## Hf-doped α-Ga2O3 (R-3c) with 6.25% of the Ga sites substituted (2.6×10²¹ cm⁻³), neutral dopants arranged periodically, fixed undoped r2SCAN cell, without spin-orbit interaction
r2SCAN results
remark: not checked against measurements
mean energy E_d − E_v of the Hf-derived d level within the conduction band: 6.31 eV
energy above the valence band edge of the bottom of the conduction-band Hf d level: 6.03 eV
maximum energy of the Hf d band within the conduction band (VBM = 0): 6.70 eV
proportion of states occupied in the conduction-band Hf d level: 0.0 %
Hf site-projected character of the CB-resonant Hf d state: 62 %

## MgZnO2(Pmc21):Hf_Mg 12.5%, 2.6×10²¹ cm⁻³, ordered (non-random) alloy, ordered array of neutral dopants, undoped-host r2SCAN cell, site point group Cs, SOC off
TASK on r2SCAN geometries results
remark: not checked against measurements; the host is distorted throughout the cell
mean energy E_d − E_v of the Hf-derived d level within the conduction band: 7.50 eV
energy above the valence band edge of the bottom of the conduction-band Hf d level: 5.93 eV
maximum energy of the Hf d band within the conduction band (VBM = 0): 11.56 eV
proportion of states occupied in the conduction-band Hf d level: 0.0 %
Hf site-projected character of the CB-resonant Hf d state: 42 %